Relaxed structures from a DFT study of CH on Se's site in free-standing monolayer 1T-SnSe2

They can include metastable forms and reference structures, such as a clean host or a free molecule. Learned potentials proposed many of the starting structures, and made any amorphous part.

A slab (CHSe71Sn36, charge +2, net moment 1 μB), relaxed in r2SCAN+rVV10:
109
Lattice="22.8928 0 0 -11.4464 19.8258 0 0 0 19" pbc="T T F"
Se 1.88 0.957 7.585
Se -0.106 4.556 7.664
Se 5.82 7.772 7.744
Se 11.415 17.399 7.657
Se 5.756 1.097 7.778
Se 3.716 4.451 7.807
Se -1.959 7.782 7.822
Se 13.36 14.251 7.816
Se -7.625 17.579 7.787
Se 9.569 1.1 7.906
Se 7.616 4.407 7.857
Se 11.459 4.39 7.927
Se 1.904 7.704 7.899
Se 9.558 7.697 7.87
Se 13.346 7.69 7.892
Se 17.12 7.72 7.852
Se -3.826 11.046 7.877
Se 0.003 11.031 7.922
Se 3.806 11.026 7.931
Se 7.624 11.021 7.89
Se 11.437 10.986 7.862
Se 15.249 11.004 7.86
Se -5.718 14.314 7.87
Se -1.893 14.328 7.924
Se 9.5 14.266 7.87
Se -3.793 17.62 7.878
Se 7.635 17.659 7.938
Se 13.394 1.102 7.974
Se 17.222 1.123 7.997
Se 21.083 1.216 7.985
Se 15.294 4.385 7.961
Se 19.134 4.374 7.983
Se 1.916 14.331 7.963
Se 5.717 14.332 7.956
Se 0.026 17.63 7.952
Se 3.833 17.644 7.982
Sn 1.795 3.112 8.996
Sn 11.435 19.516 9.082
Sn 3.983 6.74 9.212
Sn -0.105 6.631 9.329
Sn 13.374 16.444 9.344
Sn -7.586 19.792 9.307
Sn 5.707 3.271 9.384
Sn 7.664 6.6 9.42
Sn 18.991 6.681 9.401
Sn 17.145 9.946 9.445
Sn 11.441 13.181 9.429
Sn 15.262 13.204 9.437
Sn 9.499 16.445 9.435
Sn -5.705 16.507 9.432
Sn -3.799 19.818 9.441
Sn 11.465 0.001 9.532
Sn 9.544 3.29 9.48
Sn 13.375 3.301 9.539
Sn 11.447 6.597 9.481
Sn 15.236 6.608 9.487
Sn -1.937 9.946 9.463
Sn 1.887 9.94 9.506
Sn 9.542 9.902 9.454
Sn 13.346 9.901 9.454
Sn 5.736 9.952 9.464
Sn -3.817 13.228 9.477
Sn -0.002 13.237 9.524
Sn 3.809 13.234 9.54
Sn 7.621 13.201 9.503
Sn -1.897 16.528 9.505
Sn 5.725 16.532 9.546
Sn 15.287 0.009 9.575
Sn 19.105 0.023 9.567
Sn 17.218 3.321 9.578
Sn -1.758 3.428 9.594
Sn 1.916 16.535 9.556
C 0.325 3.294 10.617
Se 3.693 2.198 10.803
Se -9.612 18.821 10.831
Se 5.586 5.5 10.929
Se 7.573 2.208 11.011
Se 9.487 5.498 11.049
Se -0.008 8.725 11.019
Se 3.796 8.715 11.002
Se 7.6 8.778 11.013
Se 11.43 8.806 11.044
Se 15.255 8.824 11.038
Se -3.858 8.854 11.018
Se -5.748 12.142 11.04
Se 9.546 12.099 11.044
Se 13.347 12.117 11.018
Se 11.469 15.428 10.966
Se -7.662 15.456 10.994
Se -5.769 18.735 10.975
Se 9.67 18.72 10.963
Se 11.437 2.21 11.097
Se 15.309 2.217 11.142
Se 19.232 2.216 11.135
Se 13.338 5.518 11.091
Se 17.172 5.558 11.086
Se -2.055 5.676 11.096
Se -1.913 12.105 11.073
Se 1.901 12.099 11.109
Se 5.717 12.088 11.095
Se -3.833 15.428 11.055
Se -0.008 15.427 11.111
Se 3.826 15.421 11.13
Se 7.656 15.409 11.088
Se -1.933 18.738 11.073
Se 1.916 18.735 11.135
Se 5.771 18.728 11.14
H 0.4 2.547 11.415
Se 0.815 4.979 11.39

A slab (CHSe71Sn36, net moment 1 μB), relaxed in r2SCAN+rVV10:
109
Lattice="22.8928 0 0 -11.4464 19.8258 0 0 0 19" pbc="T T F"
Se 1.983 1.055 7.657
Se 20.917 1.067 7.703
Se -0.008 4.487 7.681
Se 5.757 1.104 7.815
Se 17.16 1.101 7.848
Se 3.79 4.392 7.819
Se 19.11 4.389 7.849
Se -1.918 7.724 7.826
Se 1.92 7.734 7.84
Se -7.621 17.596 7.811
Se -3.8 17.617 7.848
Se 11.448 17.655 7.836
Se 9.55 1.102 7.865
Se 13.359 1.099 7.875
Se 7.62 4.41 7.857
Se 11.444 4.406 7.87
Se 15.271 4.405 7.862
Se 5.718 7.703 7.867
Se 9.531 7.711 7.876
Se 13.35 7.709 7.868
Se 17.173 7.703 7.855
Se -3.812 11.016 7.857
Se 0.006 11.023 7.867
Se 3.82 11.021 7.888
Se 7.628 11.016 7.886
Se 11.439 11.017 7.874
Se 15.26 11.015 7.86
Se -5.718 14.313 7.853
Se -1.898 14.319 7.871
Se 1.916 14.32 7.89
Se 5.723 14.32 7.893
Se 9.541 14.329 7.871
Se 13.345 14.325 7.854
Se 0.01 17.621 7.879
Se 3.816 17.62 7.883
Se 7.621 17.612 7.856
Sn 3.81 0.001 9.336
Sn 0.022 0.147 9.325
Sn 1.772 3.216 9.289
Sn 19.1 0.016 9.396
Sn -1.787 3.248 9.361
Sn 5.682 3.293 9.408
Sn 9.527 3.302 9.44
Sn 13.364 3.306 9.44
Sn 17.209 3.305 9.425
Sn -3.795 6.581 9.419
Sn -0.003 6.593 9.366
Sn 3.787 6.574 9.418
Sn 7.617 6.601 9.449
Sn 11.445 6.607 9.448
Sn 15.272 6.604 9.435
Sn -5.718 9.906 9.429
Sn -1.905 9.906 9.431
Sn 1.905 9.909 9.449
Sn 13.355 9.915 9.441
Sn -7.634 13.227 9.429
Sn -3.815 13.216 9.436
Sn 11.447 13.232 9.445
Sn -5.723 16.525 9.415
Sn -1.908 16.522 9.446
Sn -9.549 16.557 9.411
Sn 9.558 16.562 9.429
Sn -3.817 19.823 9.422
Sn 11.45 0.001 9.451
Sn 15.273 0.004 9.453
Sn 5.716 9.904 9.458
Sn 9.536 9.914 9.458
Sn 0.001 13.215 9.457
Sn 3.818 13.219 9.473
Sn 7.637 13.228 9.459
Sn 1.912 16.524 9.468
Sn 5.731 16.53 9.464
C -0.035 2.201 10.245
Se 3.723 2.183 10.922
Se 1.851 5.424 10.937
Se -9.549 18.797 10.933
Se 7.595 2.203 11
Se 11.443 2.208 11.021
Se 15.285 2.214 11.014
Se 19.136 2.197 10.97
Se -1.865 5.473 10.957
Se 5.693 5.485 11.001
Se 9.529 5.502 11.02
Se 13.359 5.507 11.018
Se 17.185 5.503 11.007
Se -3.809 8.793 10.999
Se -0.001 8.783 10.99
Se 3.8 8.774 11.02
Se 7.623 8.803 11.03
Se 11.448 8.811 11.025
Se 15.266 8.81 11.012
Se -5.727 12.116 11.007
Se -1.913 12.107 11.018
Se 1.906 12.108 11.036
Se 5.728 12.112 11.042
Se 9.543 12.123 11.029
Se 13.356 12.123 11.014
Se -7.643 15.444 10.993
Se -3.825 15.422 11.01
Se -0.004 15.421 11.033
Se 3.822 15.425 11.044
Se 7.657 15.444 11.028
Se 11.455 15.447 11.006
Se -5.746 18.738 10.967
Se -1.915 18.73 11.017
Se 1.913 18.733 11.033
Se 5.749 18.742 11.013
Se 9.58 18.798 10.962
H -0.019 2.194 11.343

A slab (CHSe71Sn36, net moment 1 μB), relaxed in r2SCAN+rVV10:
109
Lattice="22.8928 0 0 -11.4464 19.8258 0 0 0 19" pbc="T T F"
Se 1.968 1.063 7.698
Se 20.923 1.056 7.678
Se 0.005 4.495 7.659
Se 5.736 1.1 7.84
Se 17.149 1.1 7.828
Se 3.784 4.392 7.83
Se 15.278 4.403 7.848
Se 19.108 4.391 7.814
Se -1.922 7.735 7.815
Se 1.926 7.731 7.812
Se 5.719 7.699 7.844
Se 17.178 7.698 7.844
Se -0.001 11.026 7.844
Se 3.817 11.02 7.846
Se 7.63 11.012 7.845
Se 11.45 11.012 7.846
Se 5.721 14.32 7.846
Se 9.544 14.327 7.841
Se 13.351 14.329 7.845
Se -7.626 17.616 7.834
Se 3.809 17.623 7.85
Se 7.627 17.608 7.818
Se 11.445 17.663 7.841
Se 9.538 1.1 7.867
Se 13.351 1.101 7.864
Se 7.618 4.402 7.852
Se 11.449 4.402 7.858
Se 9.539 7.703 7.85
Se 13.361 7.703 7.851
Se -3.817 11.021 7.854
Se 15.267 11.012 7.85
Se -5.721 14.324 7.857
Se -1.909 14.325 7.862
Se 1.905 14.324 7.857
Se -3.813 17.624 7.861
Se -0.003 17.627 7.866
Sn -1.761 3.232 9.287
Sn 1.771 3.25 9.321
Sn 0.003 6.604 9.341
Sn 3.791 0.012 9.382
Sn 7.621 0.002 9.442
Sn 11.446 0.001 9.445
Sn 15.269 -0.001 9.43
Sn 19.094 0.005 9.36
Sn -0.011 0.131 9.359
Sn 5.68 3.301 9.416
Sn 9.528 3.304 9.433
Sn 13.368 3.302 9.433
Sn 17.216 3.296 9.407
Sn -3.784 6.578 9.403
Sn 3.792 6.582 9.408
Sn 7.62 6.602 9.425
Sn 11.448 6.605 9.429
Sn 15.277 6.6 9.428
Sn -5.714 9.904 9.425
Sn -1.903 9.913 9.419
Sn 1.906 9.911 9.414
Sn 5.718 9.905 9.419
Sn 9.538 9.913 9.419
Sn 13.358 9.912 9.423
Sn -7.635 13.225 9.422
Sn -3.817 13.22 9.436
Sn 0.001 13.217 9.433
Sn 3.818 13.218 9.426
Sn 7.637 13.225 9.415
Sn 11.447 13.228 9.417
Sn -5.731 16.53 9.435
Sn -1.91 16.524 9.445
Sn 1.911 16.523 9.438
Sn 5.729 16.527 9.419
Sn -9.557 16.555 9.414
Sn 9.554 16.553 9.41
C 0.022 2.171 10.244
Se 19.178 2.195 10.932
Se -1.844 5.435 10.923
Se 1.854 5.46 10.934
Se 3.735 2.199 10.953
Se 7.603 2.212 11.007
Se 11.449 2.208 11.014
Se 15.299 2.208 11.002
Se 5.702 5.499 10.995
Se 9.534 5.506 11.004
Se 13.365 5.504 11.004
Se 17.201 5.492 10.989
Se -3.799 8.781 10.993
Se 0 8.787 10.968
Se 3.805 8.79 10.989
Se 7.628 8.808 10.997
Se 11.448 8.81 11
Se 15.27 8.805 11
Se -5.725 12.11 11.005
Se -1.908 12.11 11.007
Se 1.911 12.11 11.002
Se 5.727 12.113 10.996
Se 9.541 12.118 10.994
Se 13.354 12.118 10.997
Se -7.647 15.433 10.997
Se -3.823 15.422 11.014
Se 0.002 15.42 11.014
Se 3.825 15.422 11.004
Se 7.644 15.434 10.987
Se 11.445 15.432 10.994
Se -5.747 18.738 10.994
Se -1.912 18.729 11.019
Se 1.914 18.728 11.014
Se 5.747 18.738 10.978
Se -9.557 18.776 10.962
Se 9.547 18.776 10.952
H 0.022 2.191 11.341

A slab (CHSe71Sn36, net moment 1 μB), relaxed in r2SCAN+rVV10:
109
Lattice="22.8928 0 0 -11.4464 19.8258 0 0 0 19" pbc="T T F"
Se 1.907 0.899 7.581
Se -0.121 4.622 7.66
Se 11.403 17.39 7.75
Se 5.78 1.088 7.808
Se 3.772 4.421 7.804
Se -7.616 17.56 7.847
Se 7.622 4.408 7.933
Se 17.111 7.722 7.942
Se -1.967 7.8 7.919
Se 15.234 10.998 7.946
Se 13.337 14.245 7.902
Se -5.72 14.314 7.941
Se -3.784 17.602 7.928
Se 9.597 1.103 7.953
Se 13.415 1.105 8.031
Se 11.456 4.385 7.985
Se 15.31 4.388 8.025
Se 1.868 7.75 7.989
Se 5.698 7.709 7.966
Se 9.496 7.693 7.977
Se 13.329 7.695 7.971
Se 0.002 11.039 7.998
Se 3.809 11.024 8.044
Se 7.581 10.978 8.015
Se 11.411 10.978 7.963
Se -3.831 11.052 7.955
Se -1.898 14.334 7.984
Se 1.937 14.345 8.032
Se 5.717 14.339 8.048
Se 9.492 14.263 7.973
Se 0.045 17.632 8.006
Se 7.656 17.68 8.04
Se 17.266 1.134 8.087
Se 21.118 1.269 8.114
Se 19.157 4.364 8.069
Se 3.854 17.646 8.055
Sn 1.789 3.137 8.872
Sn 11.461 19.531 9.153
Sn -7.574 19.801 9.337
Sn 5.7 3.256 9.438
Sn 13.375 16.448 9.421
Sn 9.541 3.289 9.535
Sn 3.806 6.606 9.47
Sn 7.598 6.58 9.544
Sn -0.101 6.668 9.45
Sn 19.004 6.66 9.51
Sn 13.33 9.895 9.539
Sn 17.142 9.939 9.525
Sn -1.939 9.95 9.547
Sn -3.819 13.23 9.544
Sn 11.427 13.174 9.523
Sn 15.254 13.202 9.519
Sn 9.5 16.449 9.536
Sn -5.702 16.508 9.491
Sn -3.791 19.817 9.481
Sn 11.48 0.007 9.578
Sn 15.318 0.023 9.645
Sn 13.388 3.31 9.589
Sn 11.419 6.592 9.555
Sn 15.231 6.605 9.557
Sn 1.88 9.935 9.607
Sn 5.687 9.893 9.608
Sn 9.508 9.883 9.565
Sn 0.002 13.236 9.586
Sn 3.813 13.232 9.626
Sn 7.605 13.18 9.603
Sn -1.89 16.53 9.555
Sn 1.93 16.539 9.615
Sn 5.744 16.547 9.631
Sn 19.156 0.069 9.677
Sn 17.259 3.342 9.657
Sn -1.659 3.543 9.718
C 0.501 3.44 10.592
Se 3.702 2.166 10.812
Se -9.575 18.808 10.891
Se -5.768 18.723 11.017
Se 7.591 2.195 11.058
Se 11.448 2.207 11.143
Se 5.638 5.42 11.07
Se 9.478 5.478 11.124
Se -0.031 8.804 11.117
Se 7.591 8.764 11.146
Se 11.425 8.803 11.132
Se 15.235 8.825 11.113
Se -3.875 8.877 11.103
Se -5.748 12.149 11.114
Se -1.932 12.127 11.141
Se 9.546 12.091 11.145
Se 13.333 12.11 11.103
Se -3.83 15.434 11.112
Se 11.471 15.422 11.053
Se -7.658 15.462 11.065
Se -1.912 18.733 11.117
Se 9.693 18.715 11.056
Se 15.323 2.236 11.201
Se 19.274 2.269 11.229
Se 1.279 5.142 11.2
Se 13.327 5.512 11.15
Se 17.129 5.571 11.16
Se -2.051 5.768 11.166
Se 3.76 8.743 11.168
Se 1.904 12.127 11.189
Se 5.699 12.079 11.199
Se -0.002 15.443 11.164
Se 3.831 15.438 11.203
Se 7.658 15.414 11.183
Se 1.923 18.74 11.188
Se 5.799 18.746 11.224
H 0.645 2.738 11.419

A slab (CHSe71Sn36, charge +1), relaxed in r2SCAN+rVV10:
109
Lattice="22.8928 0 0 -11.4464 19.8258 0 0 0 19" pbc="T T F"
Se 1.9 0.923 7.556
Se -0.125 4.625 7.695
Se 11.407 17.397 7.699
Se 5.786 1.089 7.764
Se 3.749 4.445 7.796
Se -7.62 17.565 7.796
Se 9.589 1.1 7.918
Se 7.62 4.412 7.888
Se 5.756 7.744 7.861
Se 9.532 7.695 7.934
Se 17.138 7.709 7.945
Se -1.944 7.78 7.948
Se -3.822 11.037 7.943
Se 11.424 10.98 7.923
Se 15.25 10.995 7.918
Se 13.355 14.244 7.857
Se -5.717 14.304 7.899
Se 9.492 14.264 7.93
Se -3.779 17.611 7.883
Se 13.416 1.107 8.011
Se 11.463 4.395 7.962
Se 15.307 4.388 8.018
Se 1.875 7.718 7.996
Se 13.341 7.69 7.95
Se 0.002 11.034 7.99
Se 3.803 11.023 8.011
Se 7.602 11.003 7.967
Se -1.886 14.324 7.956
Se 1.927 14.335 8.008
Se 5.724 14.338 8.016
Se 0.043 17.631 7.975
Se 3.85 17.653 8.03
Se 7.645 17.682 8.004
Se 17.248 1.133 8.073
Se 21.118 1.274 8.097
Se 19.154 4.363 8.079
Sn 1.769 3.138 8.916
Sn 11.456 19.533 9.105
Sn 3.891 6.67 9.334
Sn -7.581 19.806 9.286
Sn 5.7 3.258 9.387
Sn -5.701 16.509 9.441
Sn 13.377 16.451 9.369
Sn -3.793 19.817 9.436
Sn 9.544 3.289 9.501
Sn -0.096 6.636 9.512
Sn 7.627 6.589 9.485
Sn 11.432 6.594 9.529
Sn 19.003 6.655 9.528
Sn 9.526 9.894 9.521
Sn 13.341 9.898 9.511
Sn 17.149 9.938 9.515
Sn -3.815 13.226 9.514
Sn 11.437 13.181 9.479
Sn 15.262 13.204 9.477
Sn -1.891 16.527 9.518
Sn 9.5 16.455 9.491
Sn 11.476 0.005 9.55
Sn 15.308 0.02 9.626
Sn 13.385 3.308 9.575
Sn 15.234 6.604 9.552
Sn -1.935 9.939 9.552
Sn 1.881 9.938 9.592
Sn 5.709 9.92 9.552
Sn 0.002 13.234 9.566
Sn 3.813 13.237 9.597
Sn 7.614 13.193 9.564
Sn 1.926 16.539 9.59
Sn 5.74 16.55 9.6
Sn 19.144 0.063 9.651
Sn 17.246 3.338 9.657
Sn -1.686 3.528 9.736
C 0.446 3.389 10.623
Se 3.709 2.173 10.778
Se -9.595 18.824 10.84
Se 7.581 2.195 11.014
Se 5.587 5.46 10.984
Se 11.479 15.431 11.005
Se -7.659 15.465 11.016
Se -5.764 18.734 10.965
Se 9.693 18.715 11.015
Se 11.438 2.207 11.119
Se 9.476 5.484 11.089
Se 13.31 5.516 11.135
Se 3.786 8.705 11.098
Se -0.006 8.802 11.129
Se 7.6 8.769 11.088
Se 11.422 8.803 11.098
Se 15.237 8.832 11.1
Se -3.878 8.882 11.111
Se -1.92 12.135 11.124
Se 9.545 12.1 11.102
Se 13.343 12.124 11.064
Se -5.756 12.159 11.085
Se -3.832 15.438 11.072
Se -0.007 15.439 11.137
Se 7.659 15.408 11.143
Se -1.931 18.738 11.078
Se 15.307 2.222 11.191
Se 19.252 2.247 11.227
Se 17.116 5.567 11.166
Se -2.078 5.758 11.193
Se 1.908 12.129 11.168
Se 5.714 12.088 11.16
Se 3.833 15.437 11.175
Se 1.918 18.74 11.165
Se 5.785 18.74 11.199
Se 1.234 5.075 11.259
H 0.568 2.675 11.444

A slab (CHSe71Sn36, charge +1), relaxed in r2SCAN+rVV10:
109
Lattice="22.8928 0 0 -11.4464 19.8258 0 0 0 19" pbc="T T F"
Se 21.457 1.63 7.498
Se -0.222 3.732 7.498
Se 2.162 0.955 7.79
Se 3.723 4.367 7.939
Se 11.433 17.723 7.939
Se 5.811 1.073 7.976
Se 9.587 1.093 8.032
Se 7.615 4.393 7.987
Se 11.467 4.396 8.046
Se 5.698 7.694 7.96
Se 9.546 7.7 7.991
Se 3.798 11.006 7.991
Se 7.629 11.016 7.971
Se 11.458 11.013 7.99
Se 15.279 11.001 8.042
Se -5.693 14.282 8.027
Se 1.903 14.323 8.04
Se 5.722 14.339 7.994
Se 9.539 14.349 7.961
Se 13.356 14.339 7.984
Se -7.563 17.562 7.974
Se -3.783 17.605 8.03
Se 13.406 1.109 8.083
Se 15.317 4.388 8.13
Se 1.799 7.669 8.072
Se 13.384 7.692 8.055
Se 17.211 7.669 8.127
Se -3.797 10.966 8.076
Se -0.017 10.987 8.085
Se -1.896 14.301 8.055
Se 0.023 17.622 8.059
Se 3.831 17.653 8.09
Se 7.611 17.738 8.077
Se 17.275 1.101 8.192
Se -1.856 7.619 8.185
Se 19.164 4.355 8.251
Sn 0.117 0.192 9.401
Sn 1.8 3.107 9.402
Sn 5.688 3.272 9.537
Sn 3.79 6.554 9.516
Sn 7.616 6.596 9.546
Sn 5.726 9.895 9.545
Sn 7.648 13.224 9.546
Sn 11.449 13.237 9.544
Sn -9.528 16.568 9.535
Sn 9.573 16.571 9.518
Sn -7.568 19.789 9.534
Sn 11.448 0.002 9.638
Sn 9.527 3.302 9.599
Sn 11.439 6.61 9.602
Sn 1.935 9.939 9.616
Sn 9.539 9.913 9.551
Sn 13.349 9.919 9.6
Sn -7.635 13.229 9.594
Sn -3.817 13.214 9.632
Sn 0.003 13.223 9.638
Sn 3.822 13.213 9.58
Sn -5.706 16.501 9.598
Sn -1.903 16.519 9.625
Sn 1.905 16.516 9.641
Sn 5.714 16.484 9.621
Sn -3.79 19.821 9.6
Sn 15.23 0.001 9.701
Sn 13.355 3.313 9.664
Sn 15.261 6.609 9.683
Sn -1.925 9.941 9.693
Sn 17.162 9.908 9.658
Sn -1.773 3.226 9.797
Sn 17.196 3.319 9.767
Sn 19.078 6.579 9.763
Sn -0.004 6.815 9.904
Sn 7.45 19.725 9.91
C 0.067 2.164 10.417
Se 1.826 5.35 11.035
Se 9.636 18.873 11.038
Se 3.759 2.191 11.077
Se 5.68 5.484 11.106
Se 3.81 8.762 11.13
Se 7.618 8.803 11.123
Se 5.736 12.108 11.127
Se 9.54 12.131 11.123
Se 7.672 15.448 11.133
Se 11.446 15.469 11.106
Se -9.557 18.778 11.076
Se 7.607 2.212 11.157
Se 11.437 2.206 11.209
Se 9.51 5.512 11.158
Se 13.333 5.515 11.228
Se 11.427 8.823 11.163
Se 15.246 8.827 11.225
Se -5.73 12.122 11.203
Se -1.911 12.14 11.235
Se 1.936 12.123 11.191
Se 13.337 12.138 11.155
Se -7.651 15.435 11.154
Se -3.815 15.419 11.2
Se 0.003 15.417 11.215
Se 3.822 15.389 11.194
Se -5.719 18.721 11.16
Se -1.908 18.722 11.202
Se 1.885 18.713 11.241
Se 15.268 2.19 11.281
Se 19.155 2.159 11.317
Se -1.831 5.463 11.314
Se 17.157 5.516 11.332
Se -3.801 8.814 11.275
Se 0.028 8.943 11.351
Se 5.623 18.634 11.358
H 0.198 2.088 11.502

A slab (CHSe71Sn36, charge +2, net moment 1 μB), relaxed in HSE06:
109
Lattice="22.9362 0 0 -11.4681 19.8634 0 0 0 19" pbc="T T F"
Se 1.883 0.983 7.601
Se 11.441 17.427 7.641
Se -0.109 4.574 7.651
Se 5.844 7.79 7.725
Se 5.762 1.104 7.792
Se 3.712 4.459 7.831
Se 17.152 7.731 7.834
Se -1.974 7.802 7.794
Se 11.461 11.006 7.845
Se 15.28 11.025 7.841
Se 13.387 14.278 7.801
Se -7.645 17.627 7.788
Se 9.582 1.105 7.899
Se 7.619 4.412 7.862
Se 11.476 4.399 7.915
Se 15.325 4.391 7.949
Se 1.92 7.718 7.883
Se 9.578 7.71 7.858
Se 13.374 7.702 7.877
Se 3.818 11.046 7.911
Se 7.644 11.042 7.872
Se -3.836 11.072 7.852
Se 0.006 11.051 7.897
Se -5.733 14.349 7.853
Se 9.522 14.294 7.855
Se -1.898 14.359 7.901
Se 1.922 14.36 7.94
Se 5.731 14.359 7.937
Se -3.805 17.659 7.869
Se 0.025 17.667 7.934
Se 7.651 17.692 7.927
Se 13.421 1.104 7.958
Se 17.263 1.123 7.991
Se 21.136 1.217 7.993
Se 19.174 4.377 7.979
Se 3.843 17.678 7.964
Sn 1.786 3.131 9.004
Sn 11.455 19.537 9.058
Sn 4.011 6.766 9.183
Sn -0.112 6.658 9.272
Sn 13.401 16.471 9.319
Sn -7.603 19.835 9.31
Sn 5.718 3.275 9.394
Sn 7.687 6.612 9.4
Sn 19.022 6.693 9.368
Sn 9.563 9.92 9.424
Sn 13.374 9.918 9.423
Sn -1.944 9.972 9.421
Sn 5.752 9.978 9.433
Sn 17.177 9.964 9.41
Sn 11.465 13.204 9.399
Sn 15.292 13.228 9.407
Sn -3.826 13.257 9.439
Sn -5.717 16.54 9.408
Sn 9.512 16.471 9.412
Sn -3.806 19.856 9.427
Sn 11.488 0.002 9.502
Sn 15.317 0.008 9.547
Sn 9.564 3.296 9.46
Sn 13.401 3.307 9.507
Sn 11.473 6.609 9.455
Sn 15.265 6.616 9.46
Sn 1.894 9.963 9.472
Sn 7.636 13.226 9.471
Sn -0.002 13.265 9.484
Sn 3.818 13.261 9.503
Sn -1.901 16.56 9.472
Sn 1.919 16.567 9.52
Sn 5.736 16.563 9.514
Sn 19.142 0.02 9.553
Sn 17.251 3.326 9.558
Sn -1.763 3.444 9.581
C 0.303 3.332 10.599
Se 3.705 2.197 10.796
Se -9.643 18.851 10.801
Se 5.602 5.526 10.9
Se 11.491 15.454 10.923
Se 9.681 18.738 10.927
Se -5.776 18.763 10.949
Se 7.599 2.209 10.989
Se 9.513 5.509 11.013
Se 13.365 5.525 11.048
Se 17.206 5.571 11.044
Se -0.013 8.742 10.958
Se 3.81 8.741 10.955
Se 7.617 8.798 10.97
Se 11.454 8.823 11
Se 15.286 8.84 10.991
Se -3.861 8.873 10.966
Se -1.916 12.131 11.018
Se 5.729 12.114 11.049
Se 9.565 12.121 10.998
Se 13.373 12.138 10.972
Se -5.755 12.163 10.991
Se 7.665 15.431 11.046
Se -7.676 15.48 10.954
Se -3.838 15.454 11.009
Se -1.933 18.769 11.032
Se 11.463 2.212 11.056
Se 15.335 2.219 11.099
Se 19.266 2.22 11.1
Se -2.06 5.689 11.075
Se 1.904 12.125 11.057
Se 3.831 15.449 11.081
Se -0.008 15.454 11.06
Se 1.919 18.768 11.089
Se 5.776 18.758 11.101
H 0.369 2.588 11.399
Se 0.736 5.026 11.374

A slab (CHSe71Sn36, charge +1), relaxed in HSE06:
109
Lattice="22.9362 0 0 -11.4681 19.8634 0 0 0 19" pbc="T T F"
Se 1.903 0.943 7.576
Se -0.135 4.645 7.702
Se 11.434 17.422 7.701
Se 5.797 1.091 7.785
Se 3.742 4.455 7.82
Se 5.796 7.775 7.839
Se -7.637 17.611 7.816
Se 9.607 1.102 7.935
Se 7.626 4.416 7.9
Se 9.561 7.71 7.932
Se 11.455 11.003 7.925
Se 15.289 11.015 7.927
Se -5.725 14.338 7.913
Se 9.517 14.295 7.937
Se 13.387 14.271 7.865
Se -3.785 17.647 7.902
Se 13.444 1.106 8.028
Se 11.483 4.401 7.97
Se 15.338 4.392 8.031
Se 1.882 7.727 8.016
Se 13.375 7.703 7.955
Se 17.182 7.721 7.959
Se -1.938 7.794 7.971
Se 3.812 11.048 8.016
Se 7.627 11.033 7.966
Se -3.823 11.06 7.958
Se 0.006 11.056 8.006
Se -1.887 14.354 7.972
Se 1.932 14.365 8.023
Se 5.737 14.368 8.026
Se 0.045 17.666 7.994
Se 3.859 17.687 8.048
Se 7.66 17.713 8.02
Se 17.288 1.132 8.096
Se 21.165 1.27 8.123
Se 19.194 4.367 8.101
Sn 1.747 3.161 8.914
Sn 11.479 19.556 9.093
Sn 3.936 6.713 9.292
Sn -7.597 19.853 9.297
Sn 5.705 3.263 9.396
Sn -5.71 16.543 9.443
Sn 13.406 16.48 9.365
Sn -3.801 19.856 9.442
Sn 9.562 3.295 9.498
Sn -0.097 6.639 9.528
Sn 7.653 6.603 9.468
Sn 11.46 6.606 9.517
Sn 15.267 6.614 9.547
Sn 19.042 6.666 9.534
Sn 9.552 9.914 9.504
Sn 13.374 9.916 9.501
Sn -5.748 9.957 9.514
Sn 5.731 9.954 9.536
Sn 11.464 13.206 9.47
Sn 15.296 13.229 9.473
Sn -3.819 13.252 9.514
Sn 9.516 16.483 9.491
Sn -1.893 16.56 9.522
Sn 11.5 0.006 9.554
Sn 15.34 0.019 9.632
Sn 13.412 3.313 9.571
Sn -1.934 9.957 9.556
Sn 1.89 9.958 9.591
Sn 7.633 13.221 9.556
Sn 0.005 13.26 9.568
Sn 3.824 13.264 9.592
Sn 1.932 16.571 9.594
Sn 5.753 16.58 9.601
Sn 19.184 0.059 9.662
Sn 17.28 3.342 9.664
Sn -1.696 3.542 9.748
C 0.425 3.398 10.614
Se 3.719 2.177 10.775
Se -9.625 18.859 10.824
Se 7.599 2.203 11.003
Se 5.595 5.491 10.952
Se 13.371 12.145 11.041
Se -7.673 15.493 11
Se 11.503 15.458 10.984
Se 9.71 18.735 11.001
Se -5.774 18.768 10.956
Se 11.462 2.214 11.103
Se 9.497 5.499 11.064
Se 13.335 5.527 11.114
Se 3.816 8.732 11.063
Se 0.001 8.821 11.118
Se 7.62 8.789 11.053
Se 11.447 8.82 11.07
Se 15.268 8.848 11.079
Se -3.883 8.903 11.1
Se 5.734 12.115 11.137
Se 9.568 12.121 11.075
Se -5.764 12.184 11.069
Se -1.921 12.159 11.111
Se 7.675 15.431 11.127
Se -3.838 15.467 11.059
Se -0.005 15.467 11.126
Se -1.933 18.774 11.068
Se 15.335 2.226 11.179
Se 19.288 2.25 11.219
Se 17.143 5.576 11.154
Se -2.093 5.774 11.195
Se 1.918 12.152 11.151
Se 3.844 15.464 11.161
Se 1.923 18.775 11.155
Se 5.796 18.771 11.19
Se 1.185 5.071 11.279
H 0.535 2.673 11.424
